Computed values

[DD-PBE0 on HSE06 geometries] 2H-AlN, substitutional Mo impurity at the Al site, charge +1, spin 1, about C3v symmetry, nucleus: Mo with 4 N at 1.96 to 2.06 Å, part of the defect and with the most spin (remark: not checked against measurements): C_Q(⁹⁵Mo) = 0.02 MHz
[PBEsol on HSE06 geometries] rutile SnO₂ (P4₂/mnm, tetragonal), substitutional Mo impurity at the Sn site, charge 0, spin 1, about C2h symmetry, nucleus: Mo with 6 O at 2.01 to 2.06 Å, part of the defect and with the most spin (remark: not checked against measurements; not a gapped ground state in this method): C_Q(⁹⁵Mo) = 6.97 MHz